Simulation summary

When NbMn3Pd12 (space group P4/mmm, No. 123) is calculated with SevenNet-0 (machine-learned potential), the elastic constant C44 is 59.52 GPa, the Poisson's ratio from the Hill-averaged bulk and shear moduli is 0.355, the longitudinal sound velocity vl (polycrystalline) is 4.114 km/s, the polycrystalline transverse sound velocity is 1.949 km/s and the ΘD (elastic) is 262.2 K.

When TlPtBiO6 (space group P312, No. 149) is calculated with MACE-MPA-0 (machine-learned potential), the elastic constant C44 is 32.87 GPa, the Poisson's ratio from the Hill-averaged bulk and shear moduli is 0.308, the longitudinal sound velocity vl (polycrystalline) is 3.812 km/s, the polycrystalline transverse sound velocity is 2.008 km/s and the ΘD (elastic) is 277.2 K.

When Pt2Cu3Ag2 (space group R3m, No. 160) is calculated with PET-OMAD-S (machine-learned potential), the elastic constant C44 is 43.10 GPa, the Poisson's ratio from the Hill-averaged bulk and shear moduli is 0.345, the longitudinal sound velocity vl (polycrystalline) is 4.264 km/s, the polycrystalline transverse sound velocity is 2.076 km/s and the ΘD (elastic) is 288.0 K.

We ran PET-MAD-S 1.6+D3(BJ) (machine-learned potential) on BaYSe2F (space group P4/mmm) and found that its elastic constant C44 is 18.95 GPa, its Poisson's ratio from the Hill-averaged bulk and shear moduli is 0.263, its longitudinal sound velocity vl (polycrystalline) is 4.562 km/s, its polycrystalline transverse sound velocity is 2.588 km/s and its ΘD (elastic) is 285.6 K.

When RbGaBiH (space group P3m1) is calculated with optB88-vdW, the elastic constant C44 is 14.53 GPa, the Poisson's ratio from the Hill-averaged bulk and shear moduli is 0.249, the longitudinal sound velocity vl (polycrystalline) is 2.800 km/s, the polycrystalline transverse sound velocity is 1.619 km/s and the ΘD (elastic) is 175.5 K.

We ran PET-MAD-S 1.6 (machine-learned potential) on CaMoS4 (space group I41/a) and found that its elastic constant C44 is 15.49 GPa, its Poisson's ratio from the Hill-averaged bulk and shear moduli is 0.330, its longitudinal sound velocity vl (polycrystalline) is 4.553 km/s, its polycrystalline transverse sound velocity is 2.293 km/s and its ΘD (elastic) is 265.9 K.

When Cs2NaFeI6 (space group P-3m1) is calculated with PET-OMat-S (machine-learned potential), the elastic constant C44 is 0.82 GPa, the Poisson's ratio from the Hill-averaged bulk and shear moduli is 0.278, the longitudinal sound velocity vl (polycrystalline) is 1.400 km/s, the polycrystalline transverse sound velocity is 0.776 km/s and the ΘD (elastic) is 72.23 K.

We ran DFT-r2SCAN on Rh2Ga2Sn (space group P-3m1) and found that its elastic constant C44 is 27.32 GPa, its Poisson's ratio from the Hill-averaged bulk and shear moduli is 0.360, its longitudinal sound velocity vl (polycrystalline) is 4.696 km/s, its polycrystalline transverse sound velocity is 2.197 km/s and its ΘD (elastic) is 286.9 K.

When LiCrSe2 (space group R-3m, No. 166) is calculated with DFT-PBEsol, the elastic constant C44 is 27.17 GPa, the maximum atom-resolved spin moment is 2.953 μ_B, the Poisson's ratio from the Hill-averaged bulk and shear moduli is 0.251, the longitudinal sound velocity vl (polycrystalline) is 4.448 km/s, the polycrystalline transverse sound velocity is 2.563 km/s and the ΘD (elastic) is 324.2 K.

When Al4NPAs2 (space group P-4m2, No. 115) is calculated with PET-MAD-S 1.6 (machine-learned potential), the elastic constant C44 is 69.40 GPa, the Poisson's ratio from the Hill-averaged bulk and shear moduli is 0.242, the estimated Vickers hardness (empirical correlation) is 8.302 GPa, the longitudinal sound velocity vl (polycrystalline) is 6.896 km/s, the polycrystalline transverse sound velocity is 4.023 km/s and the ΘD (elastic) is 502.3 K.

We ran PET-OMat-S (machine-learned potential) on TiAl2Pt (space group P4/mmm) and found that its elastic constant C44 is 82.71 GPa, its Poisson's ratio from the Hill-averaged bulk and shear moduli is 0.307, its longitudinal sound velocity vl (polycrystalline) is 5.265 km/s, its polycrystalline transverse sound velocity is 2.779 km/s and its ΘD (elastic) is 372.7 K.

We ran MACE-MPA-0 (machine-learned potential) on LiMnBi (space group P4/nmm) (remark: not the ground state) and found that its elastic constant C44 is 3.00 GPa, its Poisson's ratio from the Hill-averaged bulk and shear moduli is 0.399, its longitudinal sound velocity vl (polycrystalline) is 2.283 km/s, its polycrystalline transverse sound velocity is 0.937 km/s and its ΘD (elastic) is 109.4 K.

When LiScNiSi (space group F-43m, No. 216) is calculated with DFT-PBEsol, the elastic constant C44 is 96.85 GPa, the Poisson's ratio from the Hill-averaged bulk and shear moduli is 0.220, the longitudinal sound velocity vl (polycrystalline) is 7.169 km/s, the polycrystalline transverse sound velocity is 4.297 km/s and the ΘD (elastic) is 604.0 K.

We ran PET-OMat-S (machine-learned potential) on RuSn4 (space group P3_121, No. 152) and found that its elastic constant C44 is 35.11 GPa, its Poisson's ratio from the Hill-averaged bulk and shear moduli is 0.317, its longitudinal sound velocity vl (polycrystalline) is 3.772 km/s, its polycrystalline transverse sound velocity is 1.953 km/s and its ΘD (elastic) is 226.2 K.

When BeLi2SiTe4 (space group I-42m, No. 121) is calculated with MACE-MPA-0 (machine-learned potential), the elastic constant C44 is 14.13 GPa, the Poisson's ratio from the Hill-averaged bulk and shear moduli is 0.319, the longitudinal sound velocity vl (polycrystalline) is 3.351 km/s, the polycrystalline transverse sound velocity is 1.729 km/s and the ΘD (elastic) is 190.6 K.

When copper(II) cyanamide (space group R-3m, No. 166) is calculated with PET-OMAD-S (machine-learned potential), the elastic constant C44 is 16.74 GPa, the Poisson's ratio from the Hill-averaged bulk and shear moduli is 0.420, the longitudinal sound velocity vl (polycrystalline) is 5.776 km/s, the polycrystalline transverse sound velocity is 2.146 km/s and the ΘD (elastic) is 338.7 K.

We ran PET-MAD-S 1.6 (machine-learned potential) on Cd5MgSSe5 (space group P3m1, No. 156) and found that its elastic constant C44 is 14.49 GPa, its Poisson's ratio from the Hill-averaged bulk and shear moduli is 0.350, its longitudinal sound velocity vl (polycrystalline) is 3.778 km/s, its polycrystalline transverse sound velocity is 1.815 km/s and its ΘD (elastic) is 200.6 K.

When Ta5VAg2 (space group P-4m2, No. 115) is calculated with MACE-MPA-0 (machine-learned potential), the elastic constant C44 is 42.27 GPa, the Poisson's ratio from the Hill-averaged bulk and shear moduli is 0.353, the longitudinal sound velocity vl (polycrystalline) is 3.904 km/s, the polycrystalline transverse sound velocity is 1.860 km/s and the ΘD (elastic) is 240.8 K.

When Hg2SiSe4 (space group I-42m, No. 121) is calculated with MACE-MPA-0 (machine-learned potential), the elastic constant C44 is 17.31 GPa, the Poisson's ratio from the Hill-averaged bulk and shear moduli is 0.362, the longitudinal sound velocity vl (polycrystalline) is 2.483 km/s, the polycrystalline transverse sound velocity is 1.156 km/s and the ΘD (elastic) is 125.5 K.

When dialuminum tritelluride (space group I4_1md, No. 109) is calculated with PET-OMAD-S (machine-learned potential), the elastic constant C44 is 7.86 GPa, the Poisson's ratio from the Hill-averaged bulk and shear moduli is 0.286, the longitudinal sound velocity vl (polycrystalline) is 2.607 km/s, the polycrystalline transverse sound velocity is 1.426 km/s and the ΘD (elastic) is 144.9 K.

When Co2NiCu2 (space group R-3m, No. 166) is calculated with SevenNet-0 (machine-learned potential), the elastic constant C44 is 27.80 GPa, the Poisson's ratio from the Hill-averaged bulk and shear moduli is 0.394, the longitudinal sound velocity vl (polycrystalline) is 5.495 km/s, the polycrystalline transverse sound velocity is 2.297 km/s and the ΘD (elastic) is 345.0 K.

When HfPdAu (space group I4mm) (on the lattice of HfPdCu) is calculated with PET-OMat-S (machine-learned potential), the elastic constant C44 is 99.55 GPa and the Poisson's ratio from the Hill-averaged bulk and shear moduli is 0.370.

We ran PET-OMat-S (machine-learned potential) on Sc4As2PSe (space group P4/mmm) and found that its elastic constant C44 is 41.24 GPa, its Poisson's ratio from the Hill-averaged bulk and shear moduli is 0.239, its longitudinal sound velocity vl (polycrystalline) is 5.982 km/s, its polycrystalline transverse sound velocity is 3.505 km/s and its ΘD (elastic) is 425.4 K.

We ran PET-OMat-S (machine-learned potential) on TiIrO3 (space group R-3m) and found that its elastic constant C44 is 52.03 GPa, its Poisson's ratio from the Hill-averaged bulk and shear moduli is 0.395, its longitudinal sound velocity vl (polycrystalline) is 5.468 km/s, its polycrystalline transverse sound velocity is 2.274 km/s and its ΘD (elastic) is 340.5 K.

When Pt4Si (space group P4/nmm, No. 129) is calculated with MACE-MPA-0 (machine-learned potential), the elastic constant C44 is 57.01 GPa, the Poisson's ratio from the Hill-averaged bulk and shear moduli is 0.373, the longitudinal sound velocity vl (polycrystalline) is 4.169 km/s, the polycrystalline transverse sound velocity is 1.877 km/s and the ΘD (elastic) is 252.0 K.

We ran DFT-HSE06 on FePb4 (space group P4/mcc, No. 124) (on the lattice of FeSn4) (remark: doubtful) and found that its elastic constant C44 is 1.40 GPa, its Poisson's ratio from the Hill-averaged bulk and shear moduli is 0.435, its longitudinal sound velocity vl (polycrystalline) is 3.102 km/s, its polycrystalline transverse sound velocity is 1.050 km/s and its ΘD (elastic) is 126.4 K.

When BaMoPO6 (space group P312, No. 149) is calculated with PET-OMat-S (machine-learned potential), the elastic constant C44 is 40.35 GPa, the Poisson's ratio from the Hill-averaged bulk and shear moduli is 0.299, the longitudinal sound velocity vl (polycrystalline) is 6.045 km/s, the polycrystalline transverse sound velocity is 3.236 km/s and the ΘD (elastic) is 444.8 K.

We ran PET-OMat-S (machine-learned potential) on Pb3Cu2Zn2P4 (space group P-3m1, No. 164) and found that its elastic constant C44 is 27.26 GPa, its Poisson's ratio from the Hill-averaged bulk and shear moduli is 0.300, its longitudinal sound velocity vl (polycrystalline) is 3.815 km/s, its polycrystalline transverse sound velocity is 2.041 km/s and its ΘD (elastic) is 247.6 K.

When HgCdSeTe (space group P-4m2, No. 115) is calculated with DFT-PBEsol, the elastic constant C44 is 20.24 GPa, the Poisson's ratio from the Hill-averaged bulk and shear moduli is 0.362, the longitudinal sound velocity vl (polycrystalline) is 3.079 km/s, the polycrystalline transverse sound velocity is 1.430 km/s and the ΘD (elastic) is 151.9 K.

When NiCu5Al4 (space group P3m1, No. 156) is calculated with EAM (force field), the elastic constant C44 is 20.97 GPa, the Poisson's ratio from the Hill-averaged bulk and shear moduli is 0.373, the longitudinal sound velocity vl (polycrystalline) is 4.296 km/s, the polycrystalline transverse sound velocity is 1.931 km/s and the ΘD (elastic) is 270.2 K.

We ran PET-OMAD-S (machine-learned potential) on NbWSi2C4 (space group P3m1, No. 156) and found that its elastic constant C44 is 4.29 GPa and its Poisson's ratio from the Hill-averaged bulk and shear moduli is 0.416.

We ran PET-OMat-S (machine-learned potential) on Ba2AlBi5 (space group I4mm, No. 107) and found that its elastic constant C44 is 15.46 GPa, its Poisson's ratio from the Hill-averaged bulk and shear moduli is 0.310, its longitudinal sound velocity vl (polycrystalline) is 2.561 km/s, its polycrystalline transverse sound velocity is 1.345 km/s and its ΘD (elastic) is 137.3 K.